Simulation summary

At the r2SCAN+rVV10 level, C19H16O2 [P-1] shows a gap slope with pressure of -127 meV/GPa, a computed gap slope with log volume of 1.54 eV, a computed least direct gap slope with log volume of 1.36 eV and a hydrostatic bulk modulus of 12.1 GPa.
According to r2SCAN+rVV10, PtBa2Se [P4/mmm] has a gap slope with pressure of -66.7 meV/GPa, a computed gap slope with log volume of 2.74 eV, a computed least direct gap slope with log volume of 2.74 eV and a hydrostatic bulk modulus of 41.1 GPa.
According to r2SCAN+rVV10, LiBa2GaS4 [P21/m] has a gap slope with pressure of -64.0 meV/GPa, a computed gap slope with log volume of 3.00 eV, a computed least direct gap slope with log volume of 4.06 eV and a hydrostatic bulk modulus of 46.9 GPa.
At the r2SCAN+rVV10 level, BaTeSe3 [P21/m] shows a gap slope with pressure of -58.3 meV/GPa, a computed gap slope with log volume of 1.38 eV, a computed least direct gap slope with log volume of 1.38 eV and a hydrostatic bulk modulus of 23.7 GPa.
At the r2SCAN+rVV10 level, Eu2GeSe4 [P2_1/m] shows a gap slope with pressure of -23.7 meV/GPa, a computed gap slope with log volume of 0.88 eV, a computed least direct gap slope with log volume of 0.52 eV, a log moment slope with log volume of 0.00 and a hydrostatic bulk modulus of 37.2 GPa.
At the r2SCAN+U level, V3SnO8 [Cm] shows a gap slope with pressure of -13.6 meV/GPa, a computed gap slope with log volume of 2.23 eV, a log moment slope with log volume of 0.44 and a hydrostatic bulk modulus of 164 GPa.
According to r2SCAN+rVV10, Rb2Te2 [Pbam] has a gap slope with pressure of 46.4 meV/GPa, a computed gap slope with log volume of -0.79 eV, a computed least direct gap slope with log volume of -1.01 eV and a hydrostatic bulk modulus of 17.1 GPa.
At the r2SCAN+rVV10 level, C5H13KN2O9P2 [P-1] shows a gap slope with pressure of 43.2 meV/GPa, a computed gap slope with log volume of -1.11 eV, a computed least direct gap slope with log volume of -1.07 eV and a hydrostatic bulk modulus of 25.8 GPa.